1. Ag3Al5 (Cmm2): WC density of electronic states g(E) within roughly 0.2 eV on either side of the Fermi level 0.365 states/eV per atom
2. Ti6InSn2 (P-62m): HSE06 density of electronic states g(E) within roughly 0.2 eV on either side of the Fermi level 0.545 states/eV per atom
3. HfPd5 (Cmmm), keeping the TiPd5 lattice: PBEsol+SOC density of electronic states g(E) within roughly 0.2 eV on either side of the Fermi level 0.430 states/eV per atom
4. Mn4Pd3Fe (P4/mmm): LDA density of electronic states g(E) within roughly 0.2 eV on either side of the Fermi level 0.820 states/eV per atom, near-EF spin polarization -30.66 %, largest local spin magnetic moment μ_spin 3.869 Bohr magnetons
5. Sc2AlTl (Fm-3m): LDA density of electronic states g(E) within roughly 0.2 eV on either side of the Fermi level 0.593 states/eV per atom, average electron speed at the Fermi level 2.843 10⁵ m/s, Voigt–Reuss–Hill shear modulus 21.20 GPa, VRH Young's modulus 58.66 GPa, C11 85.41 GPa, C12 83.09 GPa
6. Mg2Y3Li (P4/mmm): optB86b-vdW density of electronic states g(E) within roughly 0.2 eV on either side of the Fermi level 1.212 states/eV per atom
7. Hf2Mo (I4/mmm): PBEsol density of electronic states g(E) within roughly 0.2 eV on either side of the Fermi level 1.411 states/eV per atom, average electron speed at the Fermi level 3.307 10⁵ m/s
8. BaAu2Sn2 (I4/mmm), keeping the BaAu2Ga2 lattice: HSE12s density of electronic states g(E) within roughly 0.2 eV on either side of the Fermi level 0.362 states/eV per atom